Within DFT (PBEsol), cubic nickel antimonide NiSb2 (No. 205) (remark: without LO-TO splitting) is found to have a highest phonon wavenumber at q = 0 (without LO–TO splitting) of 231 cm^-1.
Ti2MnFe (Fm-3m) was studied in PBEsol+DMFT, where its largest paramagnetic-state d-shell local moment at long times equals 0.391 μ_B and its maximum instantaneous local moment of a d shell equals 1.908 μ_B.